Relaxed structures from a DFT study of the gas-phase abstraction WO2Cl2 + GeH3 → WO2Cl + GeH3Cl

They can include metastable forms and fragments. Learned potentials proposed many of the starting structures.

An intermediate (2 Cl, 1 Ge, 3 H, 2 O and 1 W atoms, doublet), relaxed in ωB97X-D3(BJ):
9
pbc="F F F"
W -1.588 1.185 -0.538
Cl 0.043 0.582 1.252
Cl -0.511 -0.437 -1.834
O -1.402 2.771 -1.137
O -3.204 0.793 -0.157
Ge 1.479 -1.038 0.635
H 2.28 -0.461 -0.519
H 0.63 -2.266 0.357
H 2.273 -1.13 1.94

The reactants' complex (2 Cl, 1 Ge, 3 H, 2 O and 1 W atoms, doublet), relaxed in ωB97X-D3(BJ):
9
pbc="F F F"
W 0.671 -1.045 -0.308
Cl 0.297 -1.054 1.972
Cl 1.847 -3.001 -0.377
O 1.664 0.192 -0.924
O -0.69 -1.209 -1.316
Ge -0.798 1.289 0.198
H 0.055 2.113 1.162
H -2.127 0.821 0.792
H -0.919 1.893 -1.199
